Simulation summary

AgBC4N4 (P-43m) by evGW0@PBEsol => median energy of the optical transitions 12.72 eV
In4Hf2SnO12 (P1) by r2SCAN+rVV10 => median energy of the optical transitions 8.937 eV
AuTlThS3 (Cmcm, orthorhombic) by PBE0 => median energy of the optical transitions 6.113 eV
Ge2O3 (R-3, rhombohedral) by HSE06+BSE => median energy of the optical transitions 6.716 eV
Cu2Ag2TiTe4 (C2) by r²SCAN => median energy of the optical transitions 2.827 eV, energy of mixing from Cu4TiTe4 and Ag4TiTe4 in the I-42m structure 1.244 meV/atom
GaAgMg2Se2S2 (Fmm2, orthorhombic) by TASK => median energy of the optical transitions 7.943 eV
Bi4O7 (P-1, triclinic) by HSE => median energy of the optical transitions 6.894 eV
tetragonal silicon disulfide (I-42d, tetragonal) by OFR2 => median energy of the optical transitions 6.382 eV